DFT results

Task: estimate the r2SCAN result for Hf8 Mn1 Te6 [Pmmn, no. 59].
Answer: density 9.87 g/cm³, energy above competing phases 12 meV/atom, cohesive energy 5.20 eV/atom and states at Fermi level 0.49 per eV per atom

Q: What does G₀W₀@r²SCAN give for O8 Si3 Zn2 [P4_332, no. 212]?
A: The complexity factor of the holes by G0W0 is 5.6, the hole mass by G0W0, in the lightest direction is 3.04 mₑ, the hole mass by G0W0, in the heaviest direction is 3.04 mₑ, the assured complexity factor of the holes by G0W0 is 5.6 and the assured density-of-states mass of the holes by G0W0 is 8.47 mₑ.